B substituting for C (next to 4 Si) in WSi2C3 (P3m1) (1 in 12) was studied in BEEF-vdW, where its DOS near EF (about ±0.4 eV) equals 0.292 states/eV per atom.
Within vdW-DF2, Mg2ZrPt3 (P-3m1, No. 164) is found to have a DOS near EF (about ±0.4 eV) of 0.494 states/eV per atom.
Within r2SCAN+SOC, La3RhAg2In3 (P31m, No. 157) is found to have a DOS near EF (about ±0.4 eV) of 0.834 states/eV per atom.
Within HISS, a neutral N interstitial in Ca5Sn2Sb (I4/mcm) (32-atom cell) is found to have a DOS near EF (about ±0.4 eV) of 0.168 states/eV per atom.
Within PBEsol, Pt2Fe2NiSi2 (Cm) is found to have a DOS near EF (about ±0.4 eV) of 0.774 states/eV per atom, a spin polarization near EF of -46.15 %, a Hill shear modulus of 70.44 GPa, a Hill Young's modulus EH of 190.1 GPa, a largest normal-mode wavenumber at the simulation cell's Brillouin-zone center of 361.3 cm⁻¹ and a maximum spin magnetic moment on a single atom of 2.345 Bohr magnetons.
Cadmium on the copper site (CdCu) in Sc4AgCu2Zn (R-3m, No. 166) (1-in-8 replacement) was studied in HSE06, where its DOS near EF (about ±0.4 eV) equals 0.577 states/eV per atom.
A neutral zirconium-on-scandium antisite defect (ZrSc) in ScHf3Zr2 (P-62m, No. 189) (48 atoms/cell) was studied in MS-PBEl, where its DOS near EF (about ±0.4 eV) equals 0.863 states/eV per atom.
Within r2SCAN, a neutral vacant calcium site (VCa) in CaScS2 (R-3m, No. 166) (28 atoms/cell) is found to have a DOS near EF (about ±0.4 eV) of 0.391 states/eV per atom.
Within HSE06, a neutral Mg vacancy (next to 3 Rh) in Ba4Mg2RhCu (P-6m2) (32-atom cell) is found to have a DOS near EF (about ±0.4 eV) of 0.658 states/eV per atom.
Co2NiCuAl4 (P4/mmm, No. 123) was studied in LDA, where its DOS near EF (about ±0.4 eV) equals 0.539 states/eV per atom, its spin polarization near EF equals -5.56 % and its maximum spin magnetic moment on a single atom equals 0.310 Bohr magnetons.
Within PBEsol, MgCu2-type ZrFe2 is found to have a DOS near EF (about ±0.4 eV) of 0.972 states/eV per atom, a spin polarization near EF of -17.70 % and a maximum spin magnetic moment on a single atom of 1.726 Bohr magnetons. When it is measured, the ordered moment is 1.56 μB (MgCu2 type, for Fe).
Ba5Al5P (P-6m2) was studied in r2SCAN, where its DOS near EF (about ±0.4 eV) equals 0.368 states/eV per atom.